DFT results

## tetragonal Ni3Cu2Be4Bi intermetallic in P4/nmm, #129
DFT (r2SCAN) results
ρ_calc: 7.62 g/cc
cohesive energy of the solid: 4.18 eV atom⁻¹
DOS at the Fermi level: 0.377 per eV per atom

## trigonal Li2NbF6 (lithium niobium fluoride) in P-31m, #162, (20-21) surface plane
DFT (r2SCAN) results
surface formation energy: 0.39 J/m^2

## rhombohedral germanium disulfide (0001) surface in R-3m, #166
r²SCAN+rVV10 results
surface formation energy: 0.14 J/m^2

## NaRhS2 in P-3m1, (0001) surface
DFT (r2SCAN) results
surface formation energy: 0.73 J/m^2